| Formula | Case | Method | Remark | ¹¹⁵In C_Q [MHz] | Quadrupole asymmetry parameter η |
|---|---|---|---|---|---|
| amorphous InGaZnO4 (cooled at 3 K/ps) | In atom (bonded to 5 O; to 6 O without the defect; 2.40 Å from the defect) at an O vacancy (charge +2; the missing O was bonded to 2 In, 1 Ga and 1 Zn; nearest metals In at 2.3 Å, Zn at 2.4 Å, In at 2.4 Å, Ga at 2.7 Å and Zn at 3.2 Å) | r2SCAN | such values missed their lab check, which had only other elements; a learned potential made the glass | -142 | 0.55 |